Simulation summary

We ran LAK ΔSCF on r²SCAN geometries on a Zn atom (neighbours O at 1.86 and 1.97 Å; H at 1.57 Å; nearest metal Ga at 2.99 Å; 1.57 Å from the defect) at an O vacancy holding one H (charge -1; as H on metal; the missing O was bonded to 1 In and 2 Zn; nearest metals In at 1.7 Å, Zn at 1.8 Å, Zn at 1.9 Å, Zn at 2.5 Å and Zn at 3.2 Å) in amorphous InGaZnO4 of low density (5.24 g/cm³) (remark: not checked against measurements; a learned potential made the glass; metals trap two of the electrons, and in HSE06 such forms are almost never as stable as charge +1; without the cell's charged background, about 0.2 eV higher per unit of positive charge) and found that its Zn 2p core-level shift (CLS) from the mean Zn binding energy in the pristine film is 0.54 eV.